Computed values

Cd3HgS2Te2 (space group P3m1, no. 156) by r²SCAN+rVV10+SOC → volume 30 Å³/atom
LiS8 (space group P-1), at 6 GPa by LDA → volume 17 Å³/atom